When aluminum substituting for germanium (site 1 of 11) in Sn₂Ge₁₁Si₃ (Pm) (2.27% Al) is calculated with hybrid DFT (HSE06), the calculated gap between filled and empty levels is 0.000 eV. When tin substituting for germanium in Rb₂CdGe (Cmcm) (1 in 8) is calculated with hybrid DFT (HSE06), the calculated widest gap near the Fermi level is 0.539 eV and the calculated gap between filled and empty levels is 0.539 eV. We ran DFT (PBEsol) on germanium substituting for antimony in L21 MgNi₂Sb (1 in 8) and found that its substitution energy is -0.16 eV. When LaY₃Ni₄O₁₀ (Pm) is calculated with hybrid DFT (HSE06), the elastic Debye temperature is 470.9 K.